Simulation summary

formula, system, functional, remark, "passivation reaction energy referenced to F2 molecules, with the Fermi level at mid-gap of amorphous InGaZnO4 (negative = exothermic) [eV]", "E_reaction (passivation by HF, −1/2 H2) at EF = E_midgap of a-InGaZnO4, negative for exothermic [eV]"
V_O with added F near the a-SiO2/a-InGaZnO4 interface (model 2), "z = 5.7 Å into amorphous SiO2, with z = 0 at interface 2", r²SCAN, one site in one model; not checked against measurements, -5.10, -2.29